Task: estimate the r²SCAN+rVV10 result for a slab model of the monoclinic Hf0.5Zr0.5O2 (001) surface (P21/c, free-standing, 6 cation layers) (alternating Hf and Zr planes, 2×1 supercell, clean surfaces) (remark: not checked against measurements).
Answer: surface formation energy (mean of both faces) 1.92 J/m2, relative energy ΔE referenced to monoclinic P21/c bulk 532.3 meV per cation, energy of the uncleaved crystal above the bulk monoclinic phase (space group P21/c) 0.4 meV per cation and absolute difference in E_vac between the top and bottom surfaces 0.48 eV

Task: estimate the one-shot HSE06 on r²SCAN+rVV10 orbitals and geometries result for a free-standing (111) film of 3 cation layers cut from monoclinic (P21/c) ZrO2 (in-plane lattice relaxed, with areas as cut, bare) (remark: not checked against measurements).
Answer: surface formation energy (mean of both faces) 1.12 J/m2 and relative energy ΔE referenced to monoclinic P21/c bulk 576.5 meV per cation

Task: estimate the one-shot HSE06 on r²SCAN+rVV10 orbitals and geometries result for a free-standing (001) film of 6 cation layers cut from tetragonal (P42/nmc) HfO2 (indexed on a 3.6 × 3.6 × 5.2 Å cell, 2×1 cell, bare) (remark: not checked against measurements; it may have no barrier to the lower form; only metastable).
Answer: surface formation energy (mean of both faces) 1.32 J/m2 and relative energy ΔE referenced to monoclinic P21/c bulk 504.5 meV per cation